transition-state theory on ωB97M-V//r2SCAN+rVV10 gives the reaction [C7H17NO2Si]H* + Hf(NMe2)4 → [C7H17NO2Si]Hf(NMe2)3* + HNMe2 (Hf(NMe2)4 = tetrakis(dimethylamido)hafnium) at a full inhibitor layer of (3-aminopropyl)triethoxysilane (bound by APTES + H* → SiC7H18NO2* + C2H6O; 1.4 per nm²) on OH-terminated amorphous SiO2 (4.1 OH nm⁻²) (1.45 nm² cell, gas at 10 Pa) (remark: not checked against measurements; a higher saddle may lie on the way; one patch of a glass that a learned potential made; the slab has a lower form; with estimated vibrations) a base-10 logarithm of the unimolecular rate constant from the adsorbed state in s⁻¹ at 250 °C of 7.6.
transition-state theory on HSE06-D3(BJ)//r2SCAN+rVV10 predicts that the reaction Mo(CO)6 → Mo(CO)5* + CO at a full inhibitor layer of 1,2,4-triazole (bound by triazole + NH2* → C2H2N3* + NH3; 3.4 per nm²) on a-Si3N4 with 4.3 NH2/nm² and 4.3 NH/nm² (1.16 nm² cell, gas at 10 Pa) (remark: not checked against measurements; its edge-sharing tetrahedra may be unusually reactive; one patch of a glass that a learned potential made; the slab has a lower form; with estimated vibrations) has a base-10 logarithm of the unimolecular rate constant from the adsorbed state in s⁻¹ at 250 °C of -4.6.
transition-state theory on optB88-vdW//r2SCAN+rVV10 predicts that the reaction [C6H15O3Si]* + Hf(OtBu)4 → OtBu* + [C6H15O3Si]Hf(OtBu)3* (Hf(OtBu)4 = tetrakis(tert-butoxo)hafnium) at a full inhibitor layer of trimethoxy(propyl)silane (bound by Si(nPr)(OMe)3 → SiC6H15O3* + ½ H2; 1.9 per nm²), less one molecule per cell, on clean Ru(0001) (1.57 nm² cell, gas at 10 Pa) (remark: not checked against measurements; an unconfirmed saddle; with estimated vibrations) has a base-10 logarithm of the unimolecular rate constant from the adsorbed state in s⁻¹ at 250 °C of -9.3.